Computed values

With B3LYP-D4/C-PCM, we obtain for the initial intermediate of water attack on the Si-Ge bond in SiF$_3$-Ge(SiH$_3$)$_3$, a cluster model for SiGe, in aqueous solution (3 further explicit waters, in pure water, associative path; at this point: adduct) a Si–Ge distance to the leaving group of 2.395 angstrom, a Si–O bond distance (new bond) of 1.694 angstrom and a bond angle between the newly attached and departing groups of 123 degrees.